According to rev-vdW-DF2//r2SCAN+rVV10, the reaction GaCl3 → GaCl2* + Cl* at a full inhibitor layer of (dimethylamino)trimethylsilane (bound by SiMe3(NMe2) → SiC5H14N* + ½ H2; 2.0 per nm²), less one molecule per cell, on clean molybdenum (110) surface (simulation cell cross-section 1.54 nm²) (remark: not checked against measurements; other bonds change too) has a reaction energy with the products still adsorbed, referenced to the separated reactants of -4.93 eV. According to r2SCAN+rVV10, the reaction Ta(NMe2)5 → Ta(NMe2)4* + NMe2* (dissociative adsorption) on bare Ru(0001) (1.01 nm² cell) (remark: not checked against measurements; other bonds change too) has an overall reaction energy, from the separated reactants to the product of -2.54 eV.